DFT results

At the r2SCAN level, NiCs<sub>3</sub>Ge<sub>5</sub> (#155) shows a magnetic moment of 0.00 μ_B/atom.
According to r2SCAN, cubic perovskite strontium metasilicate has a magnetic moment of 0.00 μ_B/atom.
At the r2SCAN level, LaFe2Si3 (Cmcm) shows a magnetic moment of 0.00 μ_B/atom.
According to r2SCAN, CuLiNa<sub>2</sub>Te<sub>2</sub> (#115) has a magnetic moment of 0.00 μ_B/atom.
At the r2SCAN level, MgAcPTe (#14) shows a magnetic moment of 0.00 μ_B/atom.
At the PBE level, YbSiH<sub>6</sub> (#15) shows a magnetic moment of 0.00 μ_B/atom.
At the r2SCAN+rVV10 level, hafnium(III) chloride (#189) shows a magnetic moment of 0.00 μ_B/atom.
According to PBE, cerium tantalum nitride (#62) has a magnetic moment of 0.00 μ_B/atom.
According to r2SCAN, Cu<sub>2</sub>NaGeO<sub>4</sub> (#121) has a magnetic moment of 0.12 μ_B/atom.
Experiment gives Fe2VO4 (spinel, Fd-3m) a saturation moment per atom of 0.109 μB (4 K). According to r2SCAN+U, vanadium ferrite (#12) has a magnetic moment of 1.00 μ_B/atom.
According to r2SCAN, CoYSi<sub>3</sub> (#107) has a magnetic moment of 0.00 μ_B/atom.
According to r2SCAN+U+rVV10, yttrium nickelate (#148) has a magnetic moment of 0.20 μ_B/atom.